Calculated properties

1. TaNb2V2N5 in P3m1: SevenNet-l3i5 (machine-learned potential) incompressibility 277 GPa
2. Mn2NiPt9 in P-3m1, +2.4% biaxial strain in (0001), no Poisson relaxation: v2-sregTM net magnetic moment μ 0.84 μB per atom
3. Cd2SeS in P-4m2: PET-OMAD-S+D3(BJ) (machine-learned potential) CdS–CdSe mixing energy (F-43m endmembers as reference) 4.638 meV/atom
4. Na3VS3Se in R3m: PBEsol m_e* 2.88 mₑ
5. CaMgLa2 in Fm-3m: PBEsol minimum optical phonon frequency ω_min at the Γ point (imaginary modes negative) 99.36 cm-1, λ 0.402, 300 K electron mean free path 4.057 nm
6. ZrNbMoRu in F-43m: r2SCAN density 9.360 g cm⁻³, mean distance to the closest neighbouring atom 2.800 Å, length of lattice vector a 6.467 Å, mean distance between the ruthenium site and the 8 closest atoms 2.800 Å
7. NaScTe2 in P63/mmc: PBEsol (remark: doubtful) static k value 20.3
8. PtZn2Al in P4/mmm: rVV10+SOC theoretical energy gap 0.00 eV